Simulation summary

Calculations on C6 Mo1 Si4 Ta1 [#156] with MACE-MPA-0 (machine-learned potential) yield an E_f of -0.01 eV per atom.

Calculations on Ag2 Cd1 Se4 Sn1 [#121] with rev-vdW-DF2 yield an E_f of -0.28 eV per atom. In the lab, Ag2 Cd1 Se4 Sn1 (orthorhombic, Cmc21) shows a formation enthalpy of -300.8 kJ/mol, or -0.3897 eV/atom (298 K, EMF).